First-principles data

W(NtBu)2(NMe2)2 adsorbed on amorphous Al2O3 with 7.2 F per nm², non-dissociative adsorption, θ = 0.45 nm⁻² by r²SCAN+rVV10 (remark: one small patch, and a learned potential made the glass; the surface is metastable, as it has a lower form) => length of the shortest adsorbate-to-surface N-Al bond 2.00 Å, largest change in d(W–N) from the free to the adsorbed molecule 0.152 Å, largest change in d(C–N) from the free to the adsorbed molecule 0.061 Å
Al(CH3CH(CH2)CH3)2(Me-amd) adsorbed on Al-terminated Ni2Al3(10-11), Me-amd: N,N'-dimethylacetamidinate by rev-vdW-DF2 => d(N_ads–Al_surf), shortest 2.02 Å, d(C_ads–Al_surf), shortest 2.05 Å, maximum Al-C bond length within the adsorbate 2.48 Å, d_max(C-C) within the adsorbate 1.55 Å, maximum Al-N bond length within the adsorbate 2.00 Å, maximum C-N bond length within the adsorbate 1.56 Å
CH3C(CH3)N adsorbed on Al/Cu-terminated θ-CuAl2(101) by rev-vdW-DF2 => d(N_ads–Al_surf), shortest 1.86 Å, d(N_ads–Cu_surf), shortest 2.01 Å, C-C bond length of the adsorbed species 1.50 Å, C–N bond length in the adsorbate 1.29 Å